compound; space group; system; theory; remark; formation energy E_f [eV]
Mg3CdZn4O8; #6; neutral O vacancy (V_{O}) (site 4 of 6), 32-site supercell, all Δμ = 0 relative to the elemental phases; LDA; doubtful: it includes the strain energy of another functional's geometry; 4.12